Computed values

compound  symmetry  system  theory  remark  Be 1s core-level binding energy shift relative to substitutional Be on the Ga site in charge state -1 [eV]
wurtzite GaN  P63mc  Be on Ga's site next to F on N's site, charge -1, atom: Be with 1 F at 1.63 Å and 3 N at 1.75 to 1.82 Å, part of the defect  HSE06 ΔSCF on r2SCAN geometries  such values missed their lab check, which had only other elements  0.40
cubic GaAs  -  Be(Ga)-v(As) complex, charge +2, atom: Be with 3 As at 2.21 Å, part of the defect  PBEsol ΔSCF on r2SCAN geometries  such values missed their lab check, which had only other elements; one k-point can split like atoms by about 0.3 eV; less sure, as charge may have moved towards the hole  1.07
CuAu-I ordered In₀.₅Ga₀.₅As  P4̄m2, #115  Be(Ga)-S(As) complex, In and Ga in alternate (001) planes (the real alloy is mostly random), charge 0, atom: Be with 1 S at 2.31 Å and 3 As at 2.31 to 2.32 Å, part of the defect  r2SCAN ΔSCF  such values missed their lab check, which had only other elements; one k-point can split like atoms by about 0.3 eV  0.77